Al–0.155% Y with a grain size of 120 nm and Σ5(310) grain boundaries by VASP (PBEsol) with Borisov's relation -> solvent diffusion activation energy in the segregant-covered boundary 1.30 eV, grain-interior solute concentration 0.049 at%, E_segr -1.34 eV, common logarithm of the failure time tf in hours 3.61